Simulation summary

At the rev-vdW-DF2 level, SiH2CH3 adsorbed on Si-terminated Mo3Si(110) precovered with 5.9 I per nm² (1.35 nm² cell) shows a Bader charge on the adsorbate (net) of -0.16 e, a ΔΦ_ads of 0.06 eV and a harmonic ν_max of the adsorbate of 3040 cm-1.